Calculated properties

| Crystal | Space group | Method | PBEsol gap of the bands other than f, at the valence in the Hubbard-I limit [eV] |
|---|---|---|---|
| orthorhombic calcium thulium magnesium sulfide CaTm<sub>5</sub>MgS<sub>8</sub> | Immm, orthorhombic | DFT (PBEsol) | 0.0 |